Computed values

formula; case; method; remark; internuclear distance of the fluorine-tungsten bond [Å]; F–Ru bond length to the surface [Å]; vertical distance above the highest heavy atom of the adsorbate-free surface [Å]
bare RuAl(110); "F atom (in F4W; bonded to W, and to Ru of the surface) of reacted WF6 (split into F4W (on Al and Ru) and 2 × F (on Al and Ru)), coverage 1.00 per nm²"; r²SCAN+rVV10; other products may be lower; 1.93; 2.32; 2.3